| compound | symmetry | system | method | calculated smallest direct gap [eV] |
|---|---|---|---|---|
| SnSiO4 | Pmn21 | - | HSE06 | 3.997 |
| AgCuAl2Te4 | I-4 | +1% biaxial strain in the (100) plane | optB88-vdW | 0.952 |
| triclinic TlTeS | P1, #1 | biaxially strained by +2.25% in the (001) plane | MS1 | 1.214 |
| tetragonal B3As2Sb | I-4m2, #119 | shear strain of +2.25% between the [001] and [110] directions | r²SCAN | 0.999 |